Task: estimate the optPBE-vdW result for Cu2Ni (space group I4/mmm).
Answer: volume 11.7 Å³/atom

Task: estimate the DFT-HSE06 result for CoFeSi2 (space group P4/mmm).
Answer: volume 10.3 Å³/atom